First-principles data

B5C36N5 (space group P3m1)
functional: r²SCAN
net magnetic moment: 0.0 μB/atom

TaNb2O5 (space group Pm-3n)
functional: r²SCAN
net magnetic moment: 0.0 μB/atom

K₄BN₂Cl (space group Cmmm, no. 65)
functional: r²SCAN
net magnetic moment: 0.0 μB/atom

Pb₂TiO₆ (space group P2/c, no. 13)
functional: r²SCAN+rVV10
net magnetic moment: 0.0 μB/atom

Ti₄OsCu (space group Cmmm, no. 65)
functional: HSE06+D3
net magnetic moment: 0.0 μB/atom

CoAlCrBSe₆ (space group P-31m, no. 162)
functional: r²SCAN+rVV10
net magnetic moment: 0.2 μB/atom

SrZnTi₂N₄ (space group P2₁3, no. 198)
functional: r²SCAN
net magnetic moment: 0.0 μB/atom

InRuO₃ (space group P31c, no. 159)
functional: r²SCAN
net magnetic moment: 0.0 μB/atom

SrScO (space group P-1)
functional: r²SCAN
remark: the magnetic order is undecided
net magnetic moment: 0.0 μB/atom

Lu2IrO5 (space group C2/m)
functional: r²SCAN
remark: the magnetic order is undecided
net magnetic moment: 0.1 μB/atom

Ba₄Mn₂TaSbO₁₁F (space group I4mm, no. 107)
functional: r²SCAN
net magnetic moment: 0.0 μB/atom

CuBi (space group P6₃/m, no. 176)
functional: optB86b-vdW
net magnetic moment: 0.0 μB/atom